Calculated properties

With transition-state theory on rev-vdW-DF2//r²SCAN+rVV10, we obtain for the reaction O-H* + Ru(EtCp)2 → O-Ru(EtCp)* + EtCpH (Ru(EtCp)2 = bis(ethylcyclopentadienyl)ruthenium) at a full inhibitor layer of (dimethylamino)trimethylsilane (bound by SiMe3(NMe2) + H* → SiC3H9* + C2H7N; 3.4 per nm²), less one molecule per cell, on amorphous TiO2 with 4.1 OH per nm² (1.46 nm² cell, gas at 10 Pa) (remark: not checked against measurements; one patch of a glass that a learned potential made; with estimated vibrations) an activation energy for reaction out of the adsorbed state from the Arrhenius equation at 250 °C of 2.04 eV, a log10 of the rate constant from the adsorbed state in s⁻¹ at 250 °C of -7.0, a log10 of the reverse rate constant in s⁻¹ at 250 °C of 3.8, an Arrhenius activation energy for desorption of the gaseous product at 250 °C of 1.23 eV, a 250 °C desorption rate constant of the gaseous product, as log10(k/s⁻¹) of 6.4 and a log10 of the reaction probability at 250 °C of -17.7.